DFT results

* Cu9Zn2Si2 (I-43m): r2SCAN meta-GGA density 8.08 g/cc, energy above the convex hull of competing phases 65 meV atom⁻¹, cohesive energy (E_coh) 3.67 eV per atom, Fermi-level density of states 0.16 per eV per atom
* Mg3Ga2Al2B8 (P-3m1): r2SCAN meta-GGA density 3.67 g/cc, energy above the convex hull of competing phases 40 meV atom⁻¹, cohesive energy (E_coh) 4.64 eV per atom, Fermi-level density of states 0.13 per eV per atom
* ZnAl2C2 (I-42d): r2SCAN meta-GGA density 4.09 g/cc, cohesive energy (E_coh) 4.59 eV per atom
* ScTi3C4 (Pm-3m): r2SCAN meta-GGA density 4.60 g/cc, energy above the convex hull of competing phases 116 meV atom⁻¹, cohesive energy (E_coh) 6.83 eV per atom, Fermi-level density of states 0.26 per eV per atom
* Bi2SnS4 (Pnma): r2SCAN meta-GGA density 6.04 g/cc, energy above the convex hull of competing phases 21 meV atom⁻¹, cohesive energy (E_coh) 3.21 eV per atom
* KAcS2 (P4/mmm): r2SCAN+rVV10 density 5.16 g/cc, energy above the convex hull of competing phases 206 meV atom⁻¹, cohesive energy (E_coh) 4.71 eV per atom
* NaAgGa2Te4 (I-42m): r2SCAN+rVV10 density 5.12 g/cc, energy above the convex hull of competing phases 82 meV atom⁻¹, cohesive energy (E_coh) 2.98 eV per atom
* OsIr2ZnGa2Ge2 (P-4n2): r2SCAN meta-GGA density 12.80 g/cc, energy above the convex hull of competing phases 55 meV atom⁻¹, cohesive energy (E_coh) 4.94 eV per atom